First-principles data

monoclinic Br<sub>2</sub>H<sub>2</sub>OSZr<sub>2</sub> (space group Pm), under +2.4% shear between [100] and [010] / MACE-MPA-0+D3(BJ) (machine-learned potential) / energy relative to the unstrained cell 1.990 meV/atom / shear stress 1.568 GPa